{"formula": "perovskite (SrTiO3)_4 containing 3 substitutional Ba at Sr positions", "case": "lowest arrangement found, (110) film clamped to the lattice of SrRuO3, space group Pmm2, pseudocubic axes a ≤ b", "xc": "GGA-PBEsol", "remark": "the same calculation in r2SCAN+rVV10 missed its lab check; for one orientation of the dopants; the cell is polar, so this may be a frozen ferroelectric's response; r2SCAN+rVV10 missed a lab check of how strain shifts anatase's soft mode; omits the quantum motion that keeps real SrTiO3 non-polar", "soft-mode frequency along a [cm-1]": 176, "soft-mode frequency along b [cm-1]": 176, "soft-mode frequency along c [cm-1]": 99, "soft-mode share of the ionic permittivity along a": 0.18, "soft-mode share of the ionic permittivity along b": 0.18, "soft-mode share of the ionic permittivity along c": 0.70}
{"formula": "amorphous In-Ga-Zn-O (In:Ga:Zn = 2:2:1)", "case": "O atom (bonded to 2 Ga and 1 Zn at 1.82 to 1.97 Å), pristine structure from quench run 2", "xc": "r²SCAN", "remark": "such values missed their lab check; a learned potential made the glass", "quadrupole coupling C_Q of ¹⁷O [MHz]": 5.22, "field-gradient asymmetry η": 0.86}
{"formula": "cubic aluminum arsenide", "case": "Be_Al, 1E20 defects/cc, defect charge -1, free-carrier scattering off", "xc": "HSE06 (partly with r2SCAN force constants) + T-matrix and Boltzmann transport", "remark": "the same calculation in r2SCAN missed its lab check on dopants that give free carriers; the defect's scattering is probably a little low", "lattice thermal conductivity at 300 K (with only the defect's force-constant change) [W/(m K)]": 86.4}
{"formula": "gaseous IrO2H⁺", "case": "doublet, cation of: hydridodioxoiridium", "xc": "ωB97X-D3(BJ)", "Ir-O distance (center to ligand) [Å]": 1.656, "Ir-H distance [Å]": 1.579, "H-Ir-O angle [degrees]": 102, "O-Ir-O angle [degrees]": 138}
{"formula": "bare Rh(111)", "case": "Cl atom (in Cl2Si; bonded to Si, and to Rh of the surface) of reacted SiH2Cl2 (split into Cl2Si (on Rh) and 2 × H (on Rh)), coverage 1.01 per nm²", "xc": "r2SCAN+rVV10", "remark": "other products may be lower", "bond length Cl-Si [Å]": 2.16, "bond length Cl-Rh (to the surface) [Å]": 2.52, "height above the adsorbate-free surface's top heavy atom [Å]": 2.6}
{"formula": "TiSi(210) surface reaction SiHCl* → SiH* + Cl* (Si-terminated slab, cell edges b < c < a)", "xc": "optB88-vdW//rev-vdW-DF2", "remark": "the same calculation in rev-vdW-DF2 missed its lab check", "activation barrier from the adsorbed reactant [eV]": 0.08}
{"formula": "gas-phase dissociative electron attachment e⁻ + Ta(NEt)H3 → Ta(NEt)H2⁻ + H", "xc": "PBE0-D3(BJ)//ωB97X-D3(BJ)", "remark": "not checked against measurements; a ground state's spin is unsure", "thermochemical threshold energy at 0 K [eV]": 2.50}
{"formula": "amorphous MoO3, OH coverage 4.1 nm⁻² (native MoOx model)", "case": "reaction O-H* + Hf(NMe2)4 → O-Hf(NMe2)3* + HNMe2 (Hf(NMe2)4 = tetrakis(dimethylamido)hafnium) at a full inhibitor layer of acetic acid (bound by AcOH + OH* → C2H3O2* + H2O; 4.1 per nm²), less one molecule per cell,, lateral cell area 1.46 nm², under 10 Pa of gas", "xc": "transition-state theory on r2SCAN+rVV10", "remark": "not checked against measurements; a structure isn't fully relaxed; from a constrained structure, not a true saddle; one patch of a glass that a learned potential made; the reference layer relaxed to a lower form; the true top may be higher; with estimated vibrations", "log10 of the reverse rate constant in s⁻¹ (250 °C)": 2.1, "log10 of the reaction probability per collision (250 °C)": 0.0}